Pt6In8Si (space group R-3, No. 148) / PET-MAD-S 1.6 (machine-learned potential) / energy of formation: -0.58 eV per atom
In8AlGaP6Bi4 (space group C2, No. 5) / PET-OMAD-S (machine-learned potential) / energy of formation: -0.06 eV per atom
Bi4S2TeSeCl4 (space group Cm, No. 8) / rev-vdW-DF2 / energy of formation: -0.72 eV per atom
Co2In (space group P63/mmc) / optB88-vdW (remark: doubtful: it includes the strain energy of another functional's geometry) / energy of formation: 0.40 eV per atom
MnCo4Ni4 (space group I4/mmm) / DFT-HSE06 (remark: doubtful) / energy of formation: -0.19 eV per atom
AuGe4 (space group Ccce, No. 68) / rSCAN / energy of formation: 0.28 eV per atom
Pt7AlGe2 (space group I4/mmm, No. 139) / DFT-r2SCAN / energy of formation: -0.54 eV per atom
BeHg4Te5 (space group I-4) / PET-OMat-S (machine-learned potential) / energy of formation: -0.19 eV per atom